First-principles data

r2SCAN+U run on BaInNpBr6 (No. 163) finished: avg. Bader charge (Ba) = 1.59 e, avg. Bader charge (In) = 0.79 e, avg. Bader charge (Np) = 2.00 e, avg. Bader charge (Br) = -0.73 e
DFT-r2SCAN run on Ni2ZnGa (P4/mmm) finished: avg. Bader charge (Ni) = -0.29 e, avg. Bader charge (Zn) = 0.28 e, avg. Bader charge (Ga) = 0.30 e
r2SCAN+U+rVV10 run on RbKV2Cl8 (No. 148) finished: avg. Bader charge (Rb) = 0.89 e, avg. Bader charge (K) = 0.88 e, avg. Bader charge (V) = 1.73 e, avg. Bader charge (Cl) = -0.66 e
DFT-r2SCAN run on Mg2Zn2Ga7 (No. 12) finished: avg. Bader charge (Mg) = 1.53 e, avg. Bader charge (Zn) = -0.72 e, avg. Bader charge (Ga) = -0.23 e
r2SCAN+U run on MgCdCr4O8 (No. 216) finished: avg. Bader charge (Mg) = 1.75 e, avg. Bader charge (Cd) = 1.29 e, avg. Bader charge (Cr) = 1.85 e, avg. Bader charge (O) = -1.31 e
r2SCAN+rVV10 run on NaTlSr2Br6 (R3) finished: avg. Bader charge (Na) = 0.88 e, avg. Bader charge (Tl) = 0.68 e, avg. Bader charge (Sr) = 1.60 e, avg. Bader charge (Br) = -0.79 e
DFT-r2SCAN run on ScNi2Cu3 (No. 191) finished: avg. Bader charge (Sc) = 1.65 e, avg. Bader charge (Ni) = -0.45 e, avg. Bader charge (Cu) = -0.25 e
DFT-r2SCAN run on LiRa2IO6 (No. 225) finished: avg. Bader charge (Li) = 0.93 e, avg. Bader charge (Ra) = 1.65 e, avg. Bader charge (I) = 3.56 e, avg. Bader charge (O) = -1.30 e
r2SCAN+U run on Fe5Sb(PO4)6 (No. 1) finished: avg. Bader charge (Fe) = 1.88 e, avg. Bader charge (Sb) = 3.25 e, avg. Bader charge (P) = 3.90 e, avg. Bader charge (O) = -1.50 e
DFT-r2SCAN run on Sr2HfSnO6 (No. 14) finished: avg. Bader charge (Sr) = 1.62 e, avg. Bader charge (Hf) = 2.68 e, avg. Bader charge (Sn) = 2.58 e, avg. Bader charge (O) = -1.42 e
DFT-r2SCAN run on La2ZnSi3 (No. 187) finished: avg. Bader charge (La) = 1.43 e, avg. Bader charge (Zn) = -0.37 e, avg. Bader charge (Si) = -0.83 e
DFT-r2SCAN run on ScNiAl4 (Cmcm) finished: avg. Bader charge (Sc) = 1.47 e, avg. Bader charge (Ni) = -3.84 e, avg. Bader charge (Al) = 0.59 e
DFT-r2SCAN run on Ca4H6O (No. 137) finished: avg. Bader charge (Ca) = 1.51 e, avg. Bader charge (O) = -1.49 e, avg. Bader charge (H) = -0.76 e
DFT-r2SCAN run on LaY2Ag2Al7 (R-3m) finished: avg. Bader charge (La) = 1.41 e, avg. Bader charge (Y) = 1.42 e, avg. Bader charge (Ag) = -1.30 e, avg. Bader charge (Al) = -0.24 e
r2SCAN+rVV10 run on Fr2EuBr4 (No. 139) finished: avg. Bader charge (Fr) = 0.87 e, avg. Bader charge (Eu) = 1.51 e, avg. Bader charge (Br) = -0.81 e
DFT-r2SCAN run on YScAs2 (R-3m) finished: avg. Bader charge (Y) = 1.81 e, avg. Bader charge (Sc) = 1.70 e, avg. Bader charge (As) = -1.75 e
r2SCAN+rVV10 run on Nb3Te4Se2 (P3m1) finished: avg. Bader charge (Nb) = 1.31 e, avg. Bader charge (Te) = -0.58 e, avg. Bader charge (Se) = -0.81 e
DFT-r2SCAN run on CdNbO3F (No. 11) finished: avg. Bader charge (Cd) = 1.44 e, avg. Bader charge (Nb) = 2.85 e, avg. Bader charge (O) = -1.17 e, avg. Bader charge (F) = -0.78 e
DFT-r2SCAN run on ZrMnAs2 (P4/nmm) finished: avg. Bader charge (Zr) = 1.64 e, avg. Bader charge (Mn) = 0.43 e, avg. Bader charge (As) = -1.03 e
DFT-r2SCAN run on BaPt2Si2 (Fddd) finished: avg. Bader charge (Ba) = 1.34 e, avg. Bader charge (Pt) = -1.74 e, avg. Bader charge (Si) = 1.07 e
DFT-r2SCAN run on CaRh3C (No. 221) finished: avg. Bader charge (Ca) = 1.32 e, avg. Bader charge (Rh) = -0.17 e, avg. Bader charge (C) = -0.82 e
DFT-r2SCAN run on strontium hexagallate magnetoplumbite finished: avg. Bader charge (Sr) = 1.66 e, avg. Bader charge (Ga) = 1.99 e, avg. Bader charge (O) = -1.34 e
DFT-r2SCAN run on gadolinium(III) iodate (No. 14) finished: avg. Bader charge (Gd) = 2.32 e, avg. Bader charge (I) = 2.71 e, avg. Bader charge (O) = -1.16 e
r2SCAN+rVV10 run on C10H10N6O (C2/c) finished: avg. Bader charge (C) = 0.49 e, avg. Bader charge (H) = 0.24 e, avg. Bader charge (O) = -1.27 e, avg. Bader charge (N) = -0.99 e